Calculated properties

We ran r2SCAN+rVV10 on layered hexagonal (held flat) ZnO with Be on 8.33% of the cation sites (clamped to the wurtzite phase's (0001) plane at -1% biaxial strain, one quasi-random Zn44Be4O48 cell) and found that its effective coordination number around Zn is 3.3, its mean bond length at Zn sites is 1.881 Å, its effective coordination number around Be is 3.0, its mean bond length at Be sites is 1.527 Å, its effective coordination number around O is 2.9 and its mean bond length at O sites is 1.805 Å.